Computed values

formula; case; method; remark; ¹¹⁵In C_Q [MHz]; electric field gradient asymmetry parameter
a-InGaZnO4 cooled at a rate of 270 × 10¹² K/s; "In atom (bonded to 5 O; 3.58 Å from the defect) at an O vacancy holding two H (charge 0; as two H on metals; the missing O was bonded to 2 Ga and 1 Zn; nearest metals Zn at 1.8 Å, Ga at 2.0 Å, Ga at 2.2 Å, In at 3.6 Å and Zn at 3.7 Å)"; r²SCAN; "such values missed their lab check, which had only other elements; a learned potential made the glass; includes a lasting rearrangement of the glass"; 211; 0.17